Simulation summary

α-cristobalite SiO$_2$(101) surface with 4.9 single silanol groups/nm², reaction O-Zr(NMe2)3* + H2S → O-Zr(NMe2)2(SH)* + HNMe2 (co-reactant's ligand exchange; following O-H* + Zr(NMe2)4 → O-Zr(NMe2)3* + HNMe2; the grafted Zr is bonded to one O and one OH of the surface), 1.63 nm² surface cell | HSE06-D3(BJ)//r2SCAN+rVV10 (remark: the starting surface has a lower form) | calculated thin-slab band gap including surface states before the reaction 4.57 eV | vacuum-referenced highest occupied level of the unreacted slab -5.61 eV | energy of the slab's lowest unoccupied state relative to the vacuum level before reaction -1.03 eV | calculated thin-slab band gap with surface states for the activated complex 4.52 eV | calculated thin-slab band gap with surface states for the product surface after any gaseous product has desorbed 4.84 eV | E$_{HOMO}$ − E$_{vac}$ of the slab after the reaction step with any gaseous product removed -6.07 eV